{"formula": "Hf3ZrSi2Te2", "sg": "P3m1", "xc": "LDA (VWN)", "density of states within about 0.2 eV of the Fermi energy [states/eV per atom]": 0.262}
{"formula": "TeSe", "sg": "P6₃/mmc", "xc": "HSE06", "density of states within about 0.2 eV of the Fermi energy [states/eV per atom]": 0.558, "average Fermi velocity [10⁵ m/s]": 8.763}